Calculated properties

[r2SCAN+rVV10] bare (-111) surface of monoclinic ZrO2, reaction InMe3 → InMe2* + Me* (dissociative adsorption), A_cell = 1.33 nm² (remark: charges from the smooth valence density): Σq_Bader over the gas-derived atoms, products adsorbed = 0.14 e
[rev-vdW-DF2] bare WC(0001), ending in W, ordered monolayer of the thiol C12H26S (R-SH → RS* + ½ H2, R = dodecyl), areal density 4.55 nm⁻², 1-molecule supercell (remark: this kind of calculation missed its lab check; such tilts were far too large): tail-group tilt (from surface normal) = 39 deg
[HSE06 hybrid DFT] polar orthorhombic hafnia (space group Pca21), Mg_Hf-Si_Hf, charge -3, spin 1/2, about C1 symmetry, nucleus: O with 3 Hf at 2.04 to 2.14 Å, 2.82 Å from the atom with the most spin (remark: the electron may be partly the host's own): ¹⁷O hyperfine coupling (Axx + Ayy + Azz)/3 = -23.0 MHz, axial component of the ¹⁷O hyperfine tensor, (A∥ − A_iso)/2 = -3.25 MHz, ¹⁷O CQ = 1.70 MHz, quadrupole asymmetry parameter = 0.68, net unpaired spin inside the atomic Voronoi polyhedron = 0.039 electrons, s contribution to the site's PAW-sphere spin magnetisation = 0.003 electrons
[HSE06 ΔSCF on r2SCAN+rVV10 geometries] bare anatase TiO2(101), Hf atom (in C4H12HfN2; bonded to 2 N, and to 4 O of the surface) of the adsorbed product of the step Hf(NMe2)3* → Hf(NMe2)2* + NMe2* (earlier: Hf(NMe2)4 dissociates at its bond to NMe2), coverage 0.86 per nm² (remark: its lab check passed, but had no case like this; its calibration, in a metal, may not carry over; the product may have lower forms; less sure for a transition metal in a compound): Hf 4f7/2 binding energy (referenced to the vacuum level of the adsorbate-free surface, calibrated to one measured line) = 21.59 eV
[HISS] Al on Ga's site with added F near the interface of amorphous HfO2 on amorphous InGaZnO4, 2.9 Å into the amorphous InGaZnO4 from interface 1 (remark: one site in one model; not checked against measurements): E_reaction (passivation, F2 reservoir) at EF = E_midgap of amorphous InGaZnO4, negative for exothermic = -2.00 eV, ΔE of the reaction defect + HF → passivated defect + 1/2 H2 at EF = midgap of amorphous InGaZnO4 (ΔE < 0 exothermic) = 1.04 eV
[r2SCAN+rVV10] a 2-atom Fe cluster on TiN(111), with a full layer of NH in the places of the next N, lowest flat-lying form (remark: its magnetic state differs between methods; an idealized termination): min. d(Fe–Fe), intracluster = 2.46 Å, nearest-neighbour distance to surface N = 1.92 Å, net atomic charge summed over the cluster, Bader method = 1.40 e, Hirshfeld-partitioned net spin moment on the supported cluster = 5.8 Bohr magnetons, adhesion energy from a single-point free-cluster reference at the supported geometry (positive if bound) = 4.06 eV
[r2SCAN meta-GGA] AlN (space group P63mc), Ti on Al's site at the perfect basal screw dislocation, Burgers vector 1/3⟨11-20⟩, line along ⟨11-20⟩, core structure: shuffle set, in the middle of a six-membered ring, one defect per 12.4 Å of line (remark: this method missed its lab check in Si): defect–dislocation binding energy at EF = EV + 0.28 eV, positive for attraction = 0.70 eV, defect–dislocation binding energy at EF = EV + 4.6 eV, positive for attraction = 1.97 eV
[harmonic transition-state theory on RPBE//rev-vdW-DF2] Si2Cl6* → SiCl2SiCl3* + Cl* on the Ni/Si-terminated NiSi(010) surface (lattice parameters b < a < c) (remark: DFT didn't follow the whole path; the reactant is unbound in this method, so this means little): decadic logarithm of the forward rate coefficient in s⁻¹ at 200 °C = 3.5, decadic logarithm of the forward rate coefficient in s⁻¹ at 300 °C = 5.1, decadic logarithm of the forward rate coefficient in s⁻¹ at 400 °C = 6.1